DFT results

* KNiRhCl6 in P312: DD-r2SCANH calculated largest eigenvalue gap in the neighborhood of the Fermi level 4.548 eV, calculated energy of the lowest unoccupied state relative to the highest occupied state 4.548 eV, largest atomic spin magnetic moment 1.719 Bohr magnetons
* AgNCO in R-3, Co at the Ag position (CoAg), dopant: Co, 8.33%: DD-RSH-CAM calculated largest eigenvalue gap in the neighborhood of the Fermi level 3.462 eV, calculated energy of the lowest unoccupied state relative to the highest occupied state 3.462 eV, cell spin magnetic moment 2 Bohr magnetons, largest atomic spin magnetic moment 2.247 Bohr magnetons
* stannite Cu2HgSnSe4 in I-42m: HSE06 hybrid DFT calculated largest eigenvalue gap in the neighborhood of the Fermi level 0.302 eV, calculated energy of the lowest unoccupied state relative to the highest occupied state 0.302 eV; vs measured: band gap 0.17 eV (stannite, 300 K, direct)
* wurtz-kesterite Ag2ZnSiS4, Sb at the Si position (SbSi), site fraction 1/4: HSE06 hybrid DFT calculated largest eigenvalue gap in the neighborhood of the Fermi level 0.941 eV, calculated energy of the lowest unoccupied state relative to the highest occupied state 0.713 eV, cell spin magnetic moment 1 Bohr magnetons, largest atomic spin magnetic moment 0.206 Bohr magnetons; vs measured: undoped Ag2ZnSiS4 (Pc): optical gap 3.28 eV